Computed values

La4CoSn8 (Pmm2) / DFT (r2SCAN) / volume 28.4 Å³ per atom
KAuS₂ (P4/mbm) / hybrid DFT (HSE06) / theoretical band gap 1.98 eV
Ba₂Pd₆SnSi (C2/m) / DFT (r2SCAN) / reflectance (λ = 450 nm) 51 % / reflectance (λ = 550 nm) 51 % / reflectance (λ = 633 nm) 51 % / reflectance (λ = 650 nm) 51 %
Li₅Nb₆O₁₈ (P1) / r2SCAN shifted to the HSE06 gap / refractive index at 589 nm for light polarized at 31° to a 2.25 / n (λ = 589 nm, E at 36° to c) 2.31 / refractive index at 589 nm nearly normal to the ac plane 2.40
PdNTe (P21/c) / r2SCAN+rVV10 / optical absorption per unit volume of a small spherical particle in water between 400 and 700 nm 24 μm²/μm³ / optical absorption per unit volume of a small spherical particle in water between 700 and 1350 nm 5.1 μm²/μm³
K3ZnCl5 (I4/mcm) / r2SCAN+rVV10 / CBM effective mass 0.48 m₀
K2CuSbCl6 (P1) / r2SCAN+rVV10 / absolute value of eQV_zz/h at the antimony nucleus 78.1 MHz / max. NQR freq. (Sb) 22.5 MHz
LaPt₂CuZn (I4̄m2) / DFT (r2SCAN) / bulk modulus B_0 121 GPa
Ni₆SnAs (P4/mmm) / DFT (r2SCAN) / optical absorption per unit volume of a small spherical particle in water between 400 and 700 nm 19 μm²/μm³ / optical absorption per unit volume of a small spherical particle in water between 700 and 1350 nm 2.7 μm²/μm³
DyCoGa (Pnma) / DFT (r2SCAN) / ω_p 2.36 eV / root-mean-square Fermi velocity 2.51 ×10⁵ m/s / resistivity–mean free path product (ρλ) 24.1 ×10⁻¹⁶ Ω m² / lowest free-carrier plasma energy 1.91 eV / ħω_p (max) 2.78 eV / product of resistivity and electron mean free path along the most favourable axis 18.4 ×10⁻¹⁶ Ω m²
ScRhSb (Pnma) / DFT (r2SCAN) / N(E_F) with SOC 0.42 per eV per atom
Mg₂CoCl₆ (P3̄1m) / r2SCAN+U+rVV10 shifted to the HSE06 gap / real part of the refractive index at 589 nm with the electric field perpendicular to c 1.79 / refractive index n in the crystallographic c direction at λ = 589 nm 1.75
Ba₅Si₆ (Cmmm) / DFT (r2SCAN) / shear modulus 23.5 GPa / modulus of elasticity 59.0 GPa / Poisson ratio (ν) 0.25 / crystallographic density D_x 4.35 g cm⁻³ / bulk modulus (K) 40.0 GPa / universal anisotropy factor A_U 1.3
Y3CuSn3 (C2/m), 119Sn Mössbauer spectrum / DFT (r2SCAN) / average Mössbauer isomer shift (IS) referenced to CaSnO₃ or SnO₂ 1.81 mm/s
LaFe₂Ga₂C (P4/mmm) / DFT (r2SCAN) / imaginary dielectric function ε_2 (interband only) at 3 eV 14 / imaginary dielectric function ε_2 (interband only) at 5 eV 10
Ca₃Ga₃Al (C2/m) / DFT (r2SCAN) / 4s-projected electron count per Ga site in the occupied bands 1.3 / occupied Ga 4s band center relative to the Fermi level -6.13 eV / 4p-projected electron count per Ga site in the occupied bands 2.9 / occupied Ga 4p band center relative to the Fermi level -1.89 eV / 3p-projected electron count per Al site in the occupied bands 2.4 / occupied Al 3p band center relative to the Fermi level -2.94 eV